First-principles data

According to GGA-PBEsol, the band of the antisymmetric Mo-Cl stretch of Cl bonded to Mo (one mode per cell) at the reacting site before the step O-MoCl4* + N2H4 → O-MoCl3(NHNH2)* + HCl (earlier: MoCl5 binds at O-H and loses Cl as HCl) on hydroxylated α-cristobalite SiO2(101) (single silanols, 4.9 OH/nm²) (1.6 nm² cell) (remark: such values missed their lab check in r2SCAN+rVV10) has a harmonic wavenumber of 435 cm-1. At the HSE06 at r2SCAN's lattice level, Si on Ga's site next to a vacancy of Ga in zinc-blende GaP in F-43m (charge -2, Cs symmetry, local vibrational mode: the 2nd highest of 4) shows a harmonic wavenumber (64-site cell, one k-point) of 450 cm-1.